orthorhombic ZrPdSn [Pnma], recoil-free γ-ray resonance absorption by tin-119
functional: r²SCAN
isomer shift against CaSnO3 or SnO2 (Sn): 1.56 mm/s
quadrupole splitting (Sn): -0.66 mm/s
field gradient Vzz (Sn): 7.88 ×10²¹ V/m²
field gradient's asymmetry (Sn): 0.12